Simulation summary

hexagonal MnFe3 (P-6m2, No. 187) | PET-OMat-S (machine-learned potential) | total energy with respect to the P2/m structure: -12.43 meV per atom